First-principles data

formula, case, theory, lowest optical phonon at the zone centre (negative if imaginary) [cm⁻¹]
rock-salt carborundum, +3% (001) biaxial strain, PET-MAD-S 1.6 (machine-learned potential), 180.2